DFT results

The (100) surface of Sc5PSe4 (space group I4/m) (8.5 Å film) was studied in HSE03 (remark: doubtful: it includes the strain energy of another functional's geometry), where its surface energy γ equals 0.87 J m⁻².
Within r2SCAN+D3(BJ)-ATM, an Al1 V5(100) slab (space group Cmmm, No. 65) (6.4 Å thick layer) is found to have a surface energy γ of 2.91 J m⁻².